harmonic transition-state theory on rev-vdW-DF2 run on surface reaction cyclo[C(CH₂CH₃)(SiCl₃)CHCHCHCH](ads) → EtCp(ads) + SiCl₃(ads) on Ru/Si-terminated RuSi(110) (CsCl structure) (remark: this method missed its lab check on barriers; a much lower path may exist) finished: log10 of the forward rate constant in s⁻¹ at 200 °C = 0.7, log10 of the forward rate constant in s⁻¹ at 300 °C = 3.0, log10 of the forward rate constant in s⁻¹ at 400 °C = 4.7, log10 of the backward rate constant in site⁻¹ s⁻¹ at 300 °C and unit coverages = -10.5, common logarithm of the reaction probability per molecule striking the surface from the gas at 300 °C = -7.9